Simulation summary

formula; space group; system; functional; remark; result
monoclinic HfO2; -; N–S defect pair (N_O–S_O), charge 0, spin 1/2, on the O site with 4 Hf at a mean 2.20 Å and the O site with 3 Hf at a mean 2.08 Å, about C1 symmetry, nucleus: Hf with 5 O at 2.06 to 2.25 Å, 1 N at 2.18 Å and 1 S at 2.59 Å, 2.18 Å from the atom with the most spin; HSE06; this charge is never the stable one; "Voronoi spin population of the atom 0.000 electrons; N_s↑ − N_s↓ in the atom's PAW sphere -0.001 electrons; net p-electron spin within the atom's projector augmented-wave sphere 0.001 electrons; d-orbital spin population in the atom's PAW sphere -0.003 electrons"
silicon nitride wet-etch step in which aqueous HF with H3PO4 breaks the Si-N bond of the model cluster Si(OH)2F-NHSiH3; -; associative mechanism, not the lowest pathway located, 3 additional explicit waters, preformed etchant complex at 1 mol/L; r2SCAN-D4/SMD//B3LYP-D4; "this method missed its lab check; ωB97M-V's Si-N barriers are far below those from measured etch rates"; ΔG‡(25 °C, largest rise from reactants or any earlier minimum) 45.4 kJ/mol
β-Ga2O3; -; S–vacancy defect pair (S_O–Va_O), 3-fold Ga-coordinated O site (mean distance 1.91 Å) and 4-fold Ga-coordinated O site (mean distance 2.01 Å), total magnetic moment 0 μB for q = +2 and 1 μB for q = +1, metastable configuration for q = +1; HSE06; "one charge is never the lowest (negative U); the host also self-traps holes; such barriers missed their lab check, and real ones can be far lower"; classical hole capture barrier at charge +1 from the configuration coordinate diagram 1.71 eV
adsorbed WCl5 on clean AlN(10-10); -; non-dissociative adsorption, θ = 1.08 nm⁻²; RPBE-D3//r2SCAN+rVV10; "not checked against measurements; at best metastable, as a reacted form is lower in r2SCAN+rVV10"; ΔE_ads (negative means binding) -5.26 eV
2H-WSe2:Ru (P63/mmc, [Ru] = 6.7×10²⁰ cm⁻³, 4.17% of W sites); -; bulk, neutral dopants in a periodic supercell, pristine r2SCAN+rVV10 lattice constants, C2v site symmetry, SOC neglected; r2SCAN on r2SCAN+rVV10 geometries; "not checked against measurements; another form is close in energy, and other methods may prefer it"; "doping-induced energy shift of the fourth-lowest CBM-derived level 0.070 eV; percentage spectral weight of the fourth-lowest split CBM level 12 %; shift on doping of the fifth-lowest level into which the conduction band edge splits 0.307 eV; spectral weight of the fifth-lowest level into which the conduction band edge splits 11 %"
CH3CH2I* dissociation to CH3CHI* + H* on CO/Rh(111) with 9.9 CO species/nm²; -; simulation cell of 1.01 nm² in the surface plane; rev-vdW-DF2; "not checked against measurements; the layer rearranges into a higher form than its reference, and a lower one may exist; an adsorbed state may be short-lived"; energy change of the surface reaction, each species adsorbed on its own 0.75 eV
product complex of the gas-phase protolysis TaCp(CO)4 + HI → TaI(CO)4 + CpH; -; singlet spin state; ωB97X-D3(BJ); -; "r_H–C (bond formed during the reaction) 1.10 Å; bond order (Mayer) of the H–C bond formed on going from reactants to products 0.95"
W(110) with 0.9×10¹⁴ F/cm² on its terrace; -; etch step *WOF2 + *F → WOF3(g) (the W is an adatom, and takes F from the terrace), lateral cell area of 1.13 nm²; RPBE//r2SCAN+rVV10; not checked against measurements; "energy of reaction to the adsorbed products, desorption energy not included 0.18 eV; E_rxn to the adsorbed product (lowest-energy configuration found) -0.14 eV"
α-Al2O3; R-3c; C–Zn defect pair (C_Al–Zn_Al), charge +2, spin 1, about C1 symmetry, nucleus: O with 4 Al at 1.88 to 2.05 Å, 4.48 Å from the atom with the most spin; PBEsol on HSE06 geometries; the sign means little, as η is near 1; C_Q(¹⁷O) -1.46 MHz
wurtzite GaN; -; As–P defect pair (As_N–P_N), lowest-energy configuration for each charge state; HSE06; not checked against measurements; "ε(+1/0) − E_VBM at ΔV/V = -1.5% (hydrostatic) 1.154 eV; ε(+1/0) − E_VBM at ΔV/V = +1.5% (hydrostatic) 1.111 eV; Fermi level above E_V at which the stable charge state changes between +1 and 0, with -2% biaxial strain in the (001) plane 1.250 eV; Fermi level above E_V at which the stable charge state changes between +1 and 0, with +2% biaxial strain in the (001) plane 0.902 eV; ε(+1/0) − E_VBM for the lowest-energy orientation under [100] uniaxial stress at -1% strain 1.195 eV; ε(+1/0) − E_VBM for the lowest-energy orientation under [100] uniaxial stress at +1% strain 1.118 eV"
single Sn atom adsorbed at a close-packed step of Ni(100); -; -; transition-state theory on r2SCAN+rVV10 with RPBE's prefactor; "this method missed its lab check on barriers; the prefactor is assumed, and may be tenfold off"; "Γ_ex per path for step descent at 25 °C 0.00023 s⁻¹; Γ_ex per path for step descent at 100 °C 0.36 s⁻¹; Γ_ex per path for step descent at 250 °C 1600 s⁻¹; Γ_ex per path for step descent at 400 °C 180000 s⁻¹"
H-Ge(110) surface with each top Ge atom singly terminated; -; etch step (*Ge)(*GeH)2Ge(CH3) + HCl(g) → (*Ge)(*GeH)GeCl(CH3) + *GeH2 (HCl breaking the Ge-Ge chain bond), periodic slab with a lateral area of 1.36 nm²; r2SCAN+rVV10; -; "Ge-Cl distance at the transition state (a bond that the reaction forms) 3.19 Å; Ge-H distance at the transition state (a bond that the reaction forms) 1.66 Å; scissile Cl–H bond length in the transition structure 2.23 Å; TS bond distance of the Ge–Ge bond cleaved in the reaction 3.09 Å; transition-state imaginary frequency ν‡ (lower limit) 235 cm⁻¹"
gas-phase dissociation IrCp(NCMe) → Ir(NCMe) + Cp; -; NCMe: acetonitrile; B2GP-PLYP-D3(BJ)//ωB97X-D3(BJ); not checked against measurements; 0 K bond dissociation energy 4.99 eV
Si2W; I4/mmm; Ga substitutional on W; PBEsol on r2SCAN geometries; "not checked against measurements; may not be converged with the cell's size"; solution energy of Ga relative to bulk Ga and bulk W 4.29 eV
reaction Mo(CH2CHCH2)Cp(CO)2* → Mo(CH2CHCH2)Cp(CO)* + CO* on Mo(110) precovered with 9.1 NH per nm²; -; simulation cell of 1.75 nm² in the surface plane; harmonic transition-state theory on RPBE//rev-vdW-DF2; "the layer has a lower arrangement that the search missed; may be too fast, as any rise to the separated fragments isn't counted"; log10 of the reactive uptake coefficient at 300 °C, excluding site blocking by the layer -20.6
otherwise H-covered Si(110); -; those unreacted Si-H bonds that were held in place (9 per cell) around the step SiH3CH3(g) → SiH2CH3* + H* (at two bonded surface atoms (bare Ge and bare Ge)), 1.3 nm² cell; finite-field PBEsol; "not checked against measurements; each bond is taken as a local mode"; total infrared stretching intensity before the reaction step, polarised perpendicular to the surface 65 km/mol